Crystal & Symmetry & Theory & Lowest zone-center optical phonon frequency (negative if imaginary) [1/cm] \\
\hline
Pd3K2Se4 & Fmmm & SevenNet-l3i5 (machine-learned potential) & 28.29 \\